First-principles data

## antiperovskite Ti₃TlC
PBEsol with the coupling to phonons results
electronic heat capacity coefficient γel: 12.37 mJ/(mol K²)

## Ti₂CH [No. 156]
PBEsol with the coupling to phonons results
electronic heat capacity coefficient γel: 7.75 mJ/(mol K²)

## NbWB2 [Amm2]
PBEsol with the coupling to phonons results
electronic heat capacity coefficient γel: 5.68 mJ/(mol K²)

## YRhSi₂ [No. 63]
PBEsol with the coupling to phonons results
electronic heat capacity coefficient γel: 7.01 mJ/(mol K²)

## SrLuAu₄ [No. 123]
PBEsol with the coupling to phonons results
electronic heat capacity coefficient γel: 7.24 mJ/(mol K²)

## Ti3Al [P63/mmc]
PBEsol with the coupling to phonons results
electronic heat capacity coefficient γel: 5.45 mJ/(mol K²)

## LiCuAs [No. 216]
PBEsol with the coupling to phonons results
electronic heat capacity coefficient γel: 4.43 mJ/(mol K²)

## HfTc₂Sb [No. 225]
PBEsol with the coupling to phonons results
electronic heat capacity coefficient γel: 6.83 mJ/(mol K²)